DFT-PBEsol run on ordered Cd0.75Hg0.25S0.25Te0.75 [Pm, #6], ε_biax = +1% in the (100) plane finished: lattice constant a = 7.262 Å, lattice constant b = 4.511 Å, lattice constant c = 7.806 Å, density = 6.186 g/cm³, mean distance to the nearest neighbour = 2.673 Å, shortest distance from S to its first shell of neighbours = 2.525 Å
DFT-PBE run on AgSbS2 [C2/m], on the lattice of AuSbS2 finished: mean distance to the nearest neighbour = 2.650 Å, mean distance from the Ag site to its 4 nearest neighbours = 2.614 Å
PBE+D3(BJ) run on PbSiCl6 [C2] finished: shortest distance from Cl to its first shell of neighbours = 2.212 Å, longest distance from Cl to its first shell of neighbours = 2.255 Å
WC run on Ag2S [P21/m] (remark: doubtful: it includes the strain energy of another functional's geometry) finished: energy relative to the Cmcm structure = 0.45 meV/atom
DFT-PBE run on AlRu2Ta [P4/mmm, #123] finished: volume = 14.8 Å³/atom
PET-OMAD-S (machine-learned potential) run on Rb4Si2GeCS2 [Cm, #8], uniaxially strained by +0.8% along [100] finished: volume = 27.4 Å³/atom
MACE-MPA-0 (machine-learned potential) run on ordered Ge0.75Si0.25O2 [R-3, #148], uniaxially strained by +0.8% along [1-100] finished: energy relative to the unstrained cell = 0.667 meV/atom, uniaxial stress, positive in tension = 3.077 GPa
DFT-r2SCAN run on L12 InAg3 finished: mean Fermi velocity = 12.65 10⁵ m/s